According to transition-state theory on r2SCAN+rVV10 (no better than guessing on published processes), the initial uptake of SiHCl3 with no inhibitor on bare Si0.5Ge0.5(100), with buckled dimers (p(2×2)) versus amorphous SiO2 with 4.1 OH per nm² (partial pressure of the precursor: 10 Pa) (remark: this method missed its lab check on sticking probabilities; first steps on ideal surfaces, not a film's selectivity; one patch of a glass that a learned potential made; the slab has a lower form; this approach missed its lab check on selectivity) has a log10 of the uptake rate on bare SiGe over that on SiO2 (400 °C) of 3.5, a log10 of the uptake rate on bare SiGe over that on SiO2 (500 °C) of 3.1 and a log10 of the uptake rate on bare SiGe over that on SiO2 (600 °C) of 2.1.